Computed values

Task: estimate the HSE result for AuRhO2 (R-3m, no. 166) (under +1.8% shear between [1-100] and [0001]).
Answer: E_onset (α = 10 μm⁻¹) 2.599 eV, R at 589 nm 26.89 %, n(589 nm) 3.154, k at 589 nm 0.000, n(193 nm) 1.757 and k at 193 nm 1.762

Task: estimate the OFR2 result for FeAu (R-3m, no. 166) (ferromagnetic order).
Answer: magnetic moment 1.46 μB/atom

Task: estimate the r2SCAN+D3(BJ) result for C18H14O2Se2 (P-1) (-1.5% biaxial strain in the (010) plane) (remark: doubtful).
Answer: hole effective mass (harmonic mean over directions) 1.232 m_0

Task: estimate the PBEsol+DMFT result for Ni2MoTe6 (C2/m, no. 12) (remark: not the ground state).
Answer: computed band gap 0.00 eV